Pb<sub>7</sub>Si (P-43m, #215) by DFT-PBEsol (remark: without LO-TO splitting) → highest optical phonon frequency at Γ 253 cm⁻¹